Compound  Space group  Method  Bulk modulus [GPa]
BaSm2ZnSe5  I4/mcm  r2SCAN+rVV10  61
Sc8Hf6N9  R3m  DFT-r2SCAN  168
Cu3AsTe4  I-42m  r2SCAN+rVV10  60
Tl2LaCl5  Pnma  r2SCAN+rVV10  26
Y4Sc3S8  I4/mmm  DFT-r2SCAN  87
Sn2GeF6  P-1  DFT-r2SCAN  15
Pd3Au7  P3  DFT-r2SCAN  162
Zr11VO24  P1  r2SCAN+U  204
Ca4Bi6O13  Amm2  DFT-r2SCAN  64
Ag2GeS3  Cmc21  r2SCAN+rVV10  58
Ga33O47  Pm  DFT-r2SCAN  155
Ce2N  R-3m  DFT-r2SCAN  39